DFT results

| Formula | System | Functional | Remark | Vertical transition level for charge +2 to +1 above the VBM of 4H-SiC [eV] | Relaxation energy after the vertical transition from charge +2 to +1 [eV] | Vertical transition level for charge +1 to +2 above the VBM of 4H-SiC [eV] | Relaxation energy after the vertical transition from charge +1 to +2 [eV] | ΔQ (+2/+1) [amu^½ Å] |
|---|---|---|---|---|---|---|---|---|
| C_i near the interface of nitrided SiO2 with polar-face 4H-SiC | 5.9 Å into the 4H-SiC from interface 1, the Si face, (0001), of 4H-SiC against nitrided SiO2, bonded to 1 C + 2 Si at charge +2, bonded to 1 C + 3 Si at charge -2 | HSE06 | one site in one model; this method missed its lab check | 1.50 | 0.57 | 0.37 | 0.56 | 1.4 |